## YAgSe2 (P-3m1)
DD-r2SCANH with spin-orbit coupling results
calculated VBM–CBM gap: 1.9 eV